Simulation summary

* monoclinic Al2 As5 B1 Ga1 In1 (Cm): DFT (r2SCAN) m_h* (harmonic average over directions) 0.192 mₑ, maximum zone-centre vibrational frequency of the computational cell 585.8 cm^-1, mixing enthalpy with respect to Imm2 InAl2B2As5 and Imm2 InAl2Ga2As5 16.24 meV atom⁻¹
* orthorhombic MgTiO3 (magnesium titanate) (Cmc21): vdW-DF2 m_h* (harmonic average over directions) 1.766 mₑ
* Ca2OsO6 (P-3): DFT (PBEsol) (remark: doubtful) m_h* (harmonic average over directions) 2.271 mₑ
* monoclinic Lu1 N2 O4 Ti2 Y1 (C2): r2SCAN+D3(BJ)-ATM m_h* (harmonic average over directions) 0.956 mₑ, maximum zone-centre vibrational frequency of the computational cell 889.1 cm^-1
* orthorhombic Cl2 Li1 O4 Sb3 (Amm2): r2SCAN+rVV10 m_h* (harmonic average over directions) 0.837 mₑ
* tetragonal Al6 B1 Ga1 N8 (P-4m2): DFT (PBEsol) (remark: doubtful) m_h* (harmonic average over directions) 0.633 mₑ
* hexagonal Cu1 Pb1 S7 Y3 (P63): DFT (r2SCAN) m_h* (harmonic average over directions) 0.933 mₑ
* SnBr2I2 (C2/c): GLLB-SC (remark: doubtful) m_h* (harmonic average over directions) 2.321 mₑ